DFT results

r2SCAN on HSE06 geometries predicts that Zn at the Al position (Zn_Al) in w-AlN (charge 0, spin 1/2, about C3v symmetry, nucleus: Al with 4 N at 1.85 to 1.91 Å, 3.76 Å from the atom with the most spin, mean of 6 alike) has a ²⁷Al quadrupolar coupling constant of -3.09 MHz and a ∫(ρ↑ − ρ↓) dV over the atom's Voronoi cell of -0.001 electrons.
DD-PBE0 on HSE06 geometries gives interstitial Ru in alpha-Al2O3 (space group R-3c) (charge +3, spin 1/2, about C1 symmetry, nucleus: Al with 6 O at 1.85 to 1.99 Å, 3.37 Å from the atom with the most spin, the lower in isotropic coupling's size of 2 such) a ²⁷Al quadrupolar coupling constant of 1.52 MHz and a ∫(ρ↑ − ρ↓) dV over the atom's Voronoi cell of 0.003 electrons.